Computed values

At the PBEsol on rescaled r2SCAN geometries level, an unsupported (0001) film with a thickness of 0.66 nm, made of tantalum disilicide (TaSi₂) [P6₂22] (3 atomic layers, 300 K, current along [10-10]) (remark: not checked against measurements) shows a ballistic conductance normalised to width of 6.50 G₀/nm, a G_ballistic/A of 0.770 ×10¹⁵ S/m², a ballistic conductance per area normalized to the bulk value of 2.14 and a CRTA conductivity divided by the bulk value at identical τ of 1.93.
According to r2SCAN+rVV10, a Si atom (bonded to 2 N and 2 C) of intact adsorbed SiMe2(NMe2)2 on clean (111) facet of bixbyite-structured In₂O₃ (coverage 0.56 per nm²) has a length of the shortest silicon–nitrogen bond of 1.81 Å, a d_max(Si–N) of 1.83 Å, a length of the shortest silicon–carbon bond of 1.85 Å, a d_max(Si–C) of 1.88 Å and a vertical position with respect to the top non-H surface atom prior to adsorption of 2.0 Å.
At the r²SCAN level, aluminum incorporated on the titanium sublattice in anatase (titania) (net spin 2 μB at charge +1 and 1 μB at charge 0) (remark: the same atoms are lower as another defect; one charge would lose its carrier to a band; the host itself traps this carrier about as well; this method missed its lab check) shows a (0/+1) charge transition level above the VBM of -0.02 eV and a donor ionization energy (0/+1) of 2.54 eV.
According to PBEsol ΔSCF on r2SCAN geometries, a complex of chlorine incorporated on the sulfur sublattice and a sulfur monovacancy in zinc-blende ZnS (charge +1, atom: Zn with 2 S at 2.47 Å, 1 Cl at 2.85 Å and 2 Zn at 2.85 Å, 1.5 Å from the defect) (remark: such values missed their lab check, which had only other elements) has a change in zinc 2p binding energy from its perfect-crystal value of 0.57 eV.
According to ωB97M-V/C-PCM//B3LYP-D4, the aqueous cleavage of the Si-N bond of SiF2-NH in the ring SiF2NH(SiH2NH) (a cluster model of silicon nitride) by H3PO4 (3 further explicit waters, etchant at 1 mol/L, an alternative to the lowest path found, associative path) (remark: this method missed its lab check; ωB97M-V's Si-N barriers are far below those from measured etch rates) has a Gibbs energy of activation at 25 °C taken as the largest increase from the reactants or any preceding minimum of 31.6 kJ/mol.
According to r2SCAN molecular dynamics, the recoil ejection of O from the surface of clean Al(110) + 2.2 O/nm² (kick along the outward normal to the O atom, which has 3 O-Al bonds to the surface and is outermost, 0.90 nm² cell at 0 K, one trajectory after a recoil of 9.691 eV) has a net potential-energy increase ΔEp after 5.07 fs of 1.06 eV, a net potential-energy increase ΔEp after 10.69 fs of 3.19 eV, a net potential-energy increase ΔEp after 16.22 fs of 4.83 eV, a net potential-energy increase ΔEp after 24.2 fs of 5.85 eV, a net potential-energy increase ΔEp after 33.48 fs of 6.57 eV and a net potential-energy increase ΔEp after 44.23 fs of 7.22 eV.
At the r2SCAN on HSE06 geometries level, a complex of zirconium incorporated on the hafnium sublattice and zirconium incorporated on the hafnium sublattice in ferroelectric orthorhombic hafnia (charge -1, spin 1/2, about C1 symmetry, nucleus: Zr with 7 O at 2.08 to 2.27 Å, part of the defect and with the most spin) (remark: hardly checked against measurements for such a metal; the electron may be partly the host's own; the orbital term is left out, and may be large; the isotropic part lacks core polarization; in a test radical the isotropic part was over 25% off the all-electron value) shows a ⁹¹Zr anisotropic hyperfine coupling constant b (A∥ = a + 2b) of -11.4 MHz.
At the GGA-PBEsol level, the band of the C-C stretch of CH bonded to two C and Ir (mixed with the bend of CH bonded to two C and Ir; skeletal bend at Ir bonded to two C and 9 Ir; the lower in wavenumber of 2 such; one mode per cell) at the reacting site before the step C5H5* + H* → CpH (earlier: CpH dissociates at a bond to H) on adsorbate-free Ir(111) (1.0 nm² cell) (remark: not checked against measurements) shows an IR intensity per cell with the field normal to the surface of 0.6 km/mol.
At the r2SCAN ΔSCF on r2SCAN+rVV10 geometries level, an S atom (in SH; bonded to H, and to Si of the surface) of reacted H2S (split into SH (on Si) and H (on Si)) on adsorbate-free Si(111) (2×2) surface with adatoms and rest atoms (coverage 0.65 per nm²) (remark: not checked against measurements; the real surface's full reconstruction is left out; other products may be lower) shows a S 2p3/2 chemical shift referenced to the sulfur atom bonded to 2 H in the free H₂S molecule of -2.97 eV, a S 2p3/2 CLS in the initial-state approximation, relative to S bonded to 2 H in an isolated H₂S molecule of 0.05 eV and a final-state component ΔE_final of the S 2p3/2 shift from S bonded to 2 H in H₂S gas of -3.02 eV.
According to transition-state theory on r2SCAN+rVV10, the reaction O-Ta(NMe2)4* + NH2 → O-Ta(NMe2)3(NMeCH2)* + NH3 (hydrogen abstraction by a radical; following O-H* + Ta(NMe2)5 → O-Ta(NMe2)4* + HNMe2; the grafted Ta is bonded to one O of the surface) on α-cristobalite SiO₂(101) surface with 4.9 single silanol groups/nm² (1.63 nm² cell) (remark: not checked against measurements; depends by tenths of an eV on whether the radical is hydrogen-bonded; depends on whether the radical takes a hydrogen bond) has a log10 of the number of barrier crossings per second per free site from the gas at 1 Torr and 100 °C of 5.1, a log10 of the number of barrier crossings per second per free site from the gas at 1 Torr and 200 °C of 4.8, a log10 of the number of barrier crossings per second per free site from the gas at 1 Torr and 300 °C of 4.6 and a log10 of the number of barrier crossings per second per free site from the gas at 1 Torr and 400 °C of 4.5.
At the r²SCAN level, ruthenium metal (Ru) [Fm3̄m] (in uniaxial strain normal to (111), lateral lattice held) (remark: run without spin, though a magnetic state lies lower at the highest stress; past the first instability in r2SCAN) shows a volume change at 6% tensile strain of 6.0 %, a volume change at 9% tensile strain of 9.0 %, a volume change at 12% tensile strain of 12.0 %, a volume change at 15% tensile strain of 15.0 %, a volume change at 18% tensile strain of 18.0 % and a volume change at 21% tensile strain of 21.0 %.
At the HSE level, chromium incorporated on the zinc sublattice in zinc(II) selenide (ZnSe) (net spin 4 μB at charge 0 and 5 μB at charge -1) shows a ΔQ in the one-dimensional configuration coordinate diagram (0/-1) of 2.89 amu^½ Å and a maximum atomic displacement between charge states 0 and -1 of 0.10 Å.